Calculated properties

InZn4 (Cmcm); r2SCAN; L*: 95; CIELAB red-green coordinate a*: 0.00; b* (CIELAB color): -1; C*: 1
MoTa14W (P4/mmm); r2SCAN; L*: 72; CIELAB red-green coordinate a*: 3; b* (CIELAB color): -3; C*: 4
Ag4ZnGa3 (Immm); r2SCAN; L*: 92; CIELAB red-green coordinate a*: 0.00; b* (CIELAB color): 0.00; C*: 1
Ag3AlIn4Sr2 (P-4m2); r2SCAN; L*: 80; CIELAB red-green coordinate a*: 3; b* (CIELAB color): 7; C*: 8
AuBPd3 (Amm2); r2SCAN; L*: 78; CIELAB red-green coordinate a*: 0.00; b* (CIELAB color): 7; C*: 7
Gd3InN (Pm-3m); r2SCAN; L*: 78; CIELAB red-green coordinate a*: -6; b* (CIELAB color): 6; C*: 8
ScTiRhIr (F-43m); r2SCAN; L*: 72; CIELAB red-green coordinate a*: 5; b* (CIELAB color): 3; C*: 6
BaBi2OSc2 (P4/mmm); r²SCAN+rVV10; L*: 67; CIELAB red-green coordinate a*: 0.00; b* (CIELAB color): -2; C*: 2
NbRh2Ti3 (P4/mmm); r2SCAN; L*: 78; CIELAB red-green coordinate a*: 1; b* (CIELAB color): 3; C*: 3
SrPt3Si2 (P63/mmc); r2SCAN; L*: 81; CIELAB red-green coordinate a*: -9; b* (CIELAB color): 16; C*: 18
Ca3Mg (P4/mmm); r2SCAN; L*: 86; CIELAB red-green coordinate a*: 1; b* (CIELAB color): 14; C*: 14
AlGaMg (F-43m); r2SCAN; L*: 83; CIELAB red-green coordinate a*: -2; b* (CIELAB color): -11; C*: 12
PaCu4Al2 (I4/mmm); r2SCAN; L*: 81; CIELAB red-green coordinate a*: -3; b* (CIELAB color): 7; C*: 7
GaMg2Pd8 (C2/m); r2SCAN; L*: 81; CIELAB red-green coordinate a*: 0.00; b* (CIELAB color): 4; C*: 4
InNi2Tm2 (Cmmm); r2SCAN; L*: 78; CIELAB red-green coordinate a*: 3; b* (CIELAB color): 5; C*: 5
Ir3Zn2Ga (Cmmm); r2SCAN; L*: 70; CIELAB red-green coordinate a*: -1; b* (CIELAB color): -5; C*: 5
SrMgAg2Sn2 (P-3m1); r2SCAN; L*: 69; CIELAB red-green coordinate a*: 9; b* (CIELAB color): -9; C*: 13
AgBi4Pt3Sr2 (P-4m2); r²SCAN+rVV10; L*: 70; CIELAB red-green coordinate a*: 6; b* (CIELAB color): -2; C*: 7
Sc2Ni3Si5 (Cmc21); r2SCAN; L*: 78; CIELAB red-green coordinate a*: -1; b* (CIELAB color): -1; C*: 1
La4Ni3Bi8 (P-4m2); r²SCAN+rVV10; L*: 73; CIELAB red-green coordinate a*: 1; b* (CIELAB color): 4; C*: 4
AgAl2 (P3m1); r2SCAN; L*: 91; CIELAB red-green coordinate a*: 1; b* (CIELAB color): 1; C*: 1
Ca8Rh3Au2 (Cmmm); r2SCAN; L*: 81; CIELAB red-green coordinate a*: 0.00; b* (CIELAB color): 8; C*: 8
FeMg2Y2 (I4/mmm); r2SCAN; L*: 81; CIELAB red-green coordinate a*: -3; b* (CIELAB color): 3; C*: 4
CaNi4Sn12 (Im-3); r2SCAN; L*: 85; CIELAB red-green coordinate a*: -1; b* (CIELAB color): 0.00; C*: 1
Ba5Rh3 (P63/mcm); r2SCAN; L*: 76; CIELAB red-green coordinate a*: 0.00; b* (CIELAB color): 1; C*: 1
GdOs2GeSi (I4mm); r2SCAN; L*: 69; CIELAB red-green coordinate a*: -2; b* (CIELAB color): 1; C*: 2
Pd8PtTe2 (C2/m); r2SCAN; L*: 82; CIELAB red-green coordinate a*: 2; b* (CIELAB color): 2; C*: 2
C4MoTi3 (I4/mmm); r2SCAN; L*: 71; CIELAB red-green coordinate a*: 1; b* (CIELAB color): -6; C*: 6
Sc4SnN2S (P-6m2); r2SCAN; L*: 73; CIELAB red-green coordinate a*: 0.00; b* (CIELAB color): 8; C*: 8
LaAgZn (Pnma); r2SCAN; L*: 84; CIELAB red-green coordinate a*: 0.00; b* (CIELAB color): 10; C*: 10
Au2Zn (I4/mmm); r2SCAN; L*: 91; CIELAB red-green coordinate a*: -1; b* (CIELAB color): 12; C*: 12
MgAgGa (P-6m2); r2SCAN; L*: 88; CIELAB red-green coordinate a*: -2; b* (CIELAB color): -4; C*: 5